1. unsupported (-111) nanosheet comprising 5 cationic layers of m-ZrO2 (P21/c), with 1 NH3 taken up on each face per 44 Å² cell: r2SCAN+rVV10 (remark: not checked against measurements) mean cation Bader charge in cation layer 1 (counted from the surface, mean of both faces) 2.64 e, mean cation Bader charge in cation layer 2 (counted from the surface, mean of both faces) 2.68 e, mean cation Bader charge in cation layer 3 (counted from the surface, mean of both faces) 2.68 e
2. unsupported (100) nanosheet comprising 6 cationic layers of m-HfO2 (P21/c), 1×2 cell, bare: r2SCAN+rVV10 (remark: not checked against measurements) mean cation Bader charge in cation layer 1 (counted from the surface, mean of both faces) 2.57 e, mean cation Bader charge in cation layer 2 (counted from the surface, mean of both faces) 2.64 e, mean cation Bader charge in cation layer 3 (counted from the surface, mean of both faces) 2.65 e